DFT results

orthorhombic F4 Na2 Ni1 [Pbam, no. 55] | r2SCAN (remark: the magnetic order is undecided) | magnetization M: 0.00 μ_B/atom